Simulation summary

r²SCAN-D4/SMD//B3LYP-D4 predicts that Si–O scission in SiH$_3$-OH by HF(aq) (associative attack at 1 molar etchant, with 3 more water molecules included explicitly) (remark: this method missed its lab check) has a Gibbs energy of the second intermediate relative to the separated reactants (adduct, 25 °C) of 9.2 kJ/mol and a Gibbs energy of the product complex relative to the separated reactants (25 °C) of 13.6 kJ/mol.